Simulation summary

With r²SCAN with HSE06 band edges, we obtain for beryllium incorporated on the tantalum sublattice (Be_{Ta}) in orthorhombic tritantalum pentanitride (occupying 8f with 6 N neighbours at an average 2.09 Å) (remark: a charge may not be stable; such peaks were too low in GaN) a peak photon energy emitted if hole capture by the 0 charge state is radiative of 0.78 eV.
With r²SCAN with HSE06 band edges, we obtain for silver incorporated on the scandium sublattice (Ag_{Sc}) in cubic scandium sesquioxide (site 8a, first coordination shell 6 × O, average site–O distance 2.12 Å) (remark: such peaks were too low in GaN) a PL band maximum ħω_max for radiative capture of a CBM electron in charge state -1 of 1.84 eV.
With r²SCAN+rVV10 with HSE06 band edges, we obtain for As on Ga's site in GaAlSb2 [P-4m2] (an ordered alloy) (remark: such peaks were too low in GaN) a PL band maximum ħω_max for radiative capture of a CBM electron in charge state +1 of 0.49 eV.
Calculations on Mn on Al's site in Al2SbAs [P-4m2] (an ordered alloy) with r²SCAN+rVV10 with HSE06 band edges (remark: such peaks were too low in GaN; this method missed its lab check on levels) yield a PL band maximum ħω_max for radiative capture of a CBM electron in charge state 0 of 0.60 eV.